Simulation summary

trigonal TaZrLaO6 (space group P-31c, No. 163) / MACE-MPA-0 (machine-learned potential) / atomic volume 14.8 Å^3/atom
triclinic PbSnGe2Si8 (space group P1, No. 1) / r²SCAN / a 6.944 angstrom / unit cell dimension b 6.955 angstrom / unit-cell parameter c 6.973 angstrom / crystallographic density Dx 4.201 g/cc / mean nearest-neighbour distance 2.400 angstrom / shortest Ge nearest-neighbour distance 2.402 angstrom
monoclinic CdMgTeS (space group Pm, No. 6) / TM / atomic volume 28.1 Å^3/atom
cubic CuFe4Cr (space group F-43m, No. 216) / PET-OMat-S (machine-learned potential) / atomic volume 12.1 Å^3/atom